Calculated properties

* amorphous HfO2 with 6.7 OH per nm², reaction O-H* + HfCp(NMe2)3 → O-Hf(C5H5)(NMe2)2* + HNMe2 (HfCp(NMe2)3 = (cyclopentadienyl)tris(dimethylamido)hafnium) at a full inhibitor layer of methanesulfonic acid (bound by MeSO3H + OH* → CH3SO3* + H2O; 4.2 per nm²), less one molecule per cell,, 1.19 nm² cell, gas at 10 Pa: transition-state theory on HSE06-D3(BJ)//r²SCAN+rVV10 (remark: not checked against measurements; a spectator ligand has slipped on or left its metal; an unconfirmed saddle; one patch of a glass that a learned potential made; the reference layer relaxed to a lower form; with estimated vibrations) log10 of the net rate per site in s⁻¹, ignoring competing reactions (150 °C) -16.6, log10 of the net rate per site in s⁻¹, ignoring competing reactions (250 °C) -14.8, log10 of the net rate per site in s⁻¹, ignoring competing reactions (350 °C) -13.6
* a-InGaZnO4 (cooling rate 270 K/ps), Ga atom (bonded to 4 O at 1.82 to 1.91 Å), quenched sample no. 8, free of defects: r²SCAN with semicore states (remark: such values missed their lab check; a learned potential made the glass) quadrupole coupling C_Q of ⁷¹Ga -22.1 MHz
* α-cristobalite SiO2(101) with 4.9 F per nm², ligand transfer F* + Zn(CH3)2 → CH3* + ZnF(CH3), which hands CH3 to a top Si atom (originally bonded to 3 O and 1 F), 1.63 nm² cell: transition-state theory on rev-vdW-DF2//r²SCAN+rVV10 (remark: r2SCAN+rVV10 missed its lab check on barriers) log10 of the rate of crossing the barrier in s⁻¹ (from the gas at 1 Torr, per free site, 150 °C) -12.0, log10 of the rate of crossing the barrier in s⁻¹ (from the gas at 1 Torr, per free site, 250 °C) -9.5, log10 of the rate of crossing the barrier in s⁻¹ (from the gas at 1 Torr, per free site, 350 °C) -7.8, log10 of the rate constant of crossing the barrier in s⁻¹ (from the adsorbed state, 150 °C) -3.7, log10 of the rate constant of crossing the barrier in s⁻¹ (from the adsorbed state, 250 °C) -0.8, log10 of the rate constant of crossing the barrier in s⁻¹ (from the adsorbed state, 350 °C) 1.2
* Mo self-diffusion along the Σ11 (113)[1-10] symmetric tilt grain boundary in bcc Mo: r2SCAN (remark: this method missed its lab check) formation energy of the Mo vacancy 1.33 eV, formation energy of the Mo self-interstitial 1.15 eV